Calculated properties

rhombohedral GeO₁₄Sc₄Si₃ [R-3m] by r2SCAN0 => median energy of the optical transitions 12.73 eV
Ni₂SnY₂, (010)-oriented slab, ca. 11 Å thick, outermost nickel exchanged for platinum by HSE06 => computed band gap 0.00 eV
orthorhombic CdHgOSe [Pca2₁], (100) surface, thickness t = 13.4 Å by HSE06 => computed band gap 0.93 eV
trigonal Cl₆MgRbRh [P312], substitutional Br on the Cl site (Br(Cl)), 1 in every 18 substituted by DD-PBE0 => computed widest gap near the Fermi level 5.238 eV, computed gap between filled and empty levels 5.238 eV
GdF3 [Pnma], (010) surface, 10.4 Å film by HSE06 => computed band gap 8.98 eV; vs measured: GdF3 (Pnma): band gap 11.0 eV (film)
I₂S₂Zr, two-dimensional crystal by r2SCAN+D3(BJ) => electron affinity 4.57 eV
trigonal CGa₄N₃Ti₈ [P-3m1] by r²SCAN => density of states within about 0.4 eV of the Fermi level 0.406 states/eV per atom
TiNb4C4 [I4/m] by r²SCAN => lattice constant a 7.018 Å, lattice constant c 4.483 Å